{"formula": "tetragonal (P42/nmc) Hf0.5Zr0.5O2 with Ge on 6.25% of the cation sites", "case": "clamped to the polar phase's (111) plane at -2% biaxial strain, in its own lowest orientation, one quasi-random Hf15Zr15Ge2O64 cell", "xc": "r²SCAN+rVV10", "remark": "the tetragonal cell is distorted, and is tetragonal only on average", "mean Z* of Ge [e]": 3.96, "mean Z* of Hf [e]": 5.25, "mean Z* of Zr [e]": 5.32, "mean Z* of O [e]": -2.60}
{"formula": "aqueous Si–N bond cleavage in Si(NH2)F2-NHSiH3 (Si3N4 cluster model) by H2O with the assistance of H3PO4", "case": "3 additional explicit water molecules, 1 M etchant, associative mechanism", "xc": "ωB97M-V/C-PCM//B3LYP-D4", "remark": "this method missed its lab check", "Gibbs free energy change for forming the third intermediate (adduct) from the isolated reactants at 25 °C [kJ/mol]": -40.5, "free energy of the adduct INT4 relative to the isolated reactants at 25 °C [kJ/mol]": -58.8, "ΔG of TS5 (Si–O cleavage) vs. separated reactants at 25 °C [kJ/mol]": 9.4, "relative free energy ΔG of the adduct IM5 at 25 °C (separated reactants taken as zero) [kJ/mol]": -23.0, "Gibbs energy of the sixth transition state relative to the separated reactants (Si-O forms, 25 °C) [kJ/mol]": 15.9, "relative Gibbs energy of adduct IM6 at 25 °C (separated reactants = 0) [kJ/mol]": -32.4}
{"formula": "substitutional N at the O site in a-InGaZnO with In:Ga:Zn = 3:2:1", "case": "on the oxygen site formerly bound to gallium at 1.91 Å, indium at 2.17 and 2.21 Å and zinc at 2.24 Å", "xc": "r²SCAN", "remark": "a learned potential made the glass; not checked against measurements, and a related check on crystals missed; the RPA puts such levels lower in energy; one site in one model", "transition level (−1/+1) below E_c [eV]": 0.74}
{"formula": "h-BN", "sg": "P6_3/mmc, No. 194", "case": "carbon at the boron position (C_B), at the measured lattice, charge 0, spin 1/2, about C3v symmetry, nucleus: B with 3 N at 1.44 to 1.45 Å, 3.54 Å from the atom with the most spin, mean of 3 alike", "xc": "HSE", "nuclear quadrupole coupling constant of ¹¹B [MHz]": 3.71, "η": 0.01, "Voronoi spin population of the atom [electrons]": 0.001}